First-principles data

Hf₂Se₈TaTi (space group P2/m) by DFT-LDA => V/N 22 Å3/atom